{"formula": "diffusion of the Si self-interstitial in bulk B20 CoSi", "xc": "GGA-PBEsol", "remark": "the same calculation in r2SCAN missed its lab check; the defect's lowest form includes an antisite, and might come apart", "migration barrier [eV]": 0.77}
{"formula": "wz-Al₀.₇₅Sc₀.₂₅N with Si and compensating vacancies on 6.25% and 2.08% of the cation lattice sites, respectively", "case": "film orientation (0001), biaxial strain -1%, one Al₃₂Sc₁₂Si₃N₄₈ SQS, switching path: uniform, via layered hexagonal", "xc": "r²SCAN+rVV10", "remark": "this method missed its lab check; real films switch at far lower fields", "intrinsic coercive field from the path's steepest slope (forward) [MV/cm]": 30.5, "intrinsic coercive field from the path's steepest slope (backward) [MV/cm]": 32.0}